Computed values

| Crystal | Space group | System | Method | Remark | Top optical phonon [cm⁻¹] |
|---|---|---|---|---|---|
| Sb4GaVSe10 | Cm | - | PET-MAD-S 1.6 (machine-learned potential) | without LO-TO splitting | 343 |
| BaSrRu2O6 | Amm2 | - | SevenNet-0 (machine-learned potential) | without LO-TO splitting | 461 |
| Ti₂AlN₃ | P6₃mc | on the lattice of In2AlN3 | MACE-MPA-0 (machine-learned potential) | without LO-TO splitting | 409 |
| Li₃BIn | Pm3̄m | - | PBE | without LO-TO splitting | 605 |
| KNaS | Pnma | - | PBEsol | without LO-TO splitting | 227 |
| HfSSe | P3m1 | -0.75% uniaxial strain along [1-100] | PBE+D3(BJ) | without LO-TO splitting | 306 |
| Nb3Mo3CuAl | R3 | - | MACE-MPA-0 (machine-learned potential) | without LO-TO splitting | 280 |
| Cs₂CdSnBr₂Cl₄ | I4/mmm | - | rev-vdW-DF2 | without LO-TO splitting | 242 |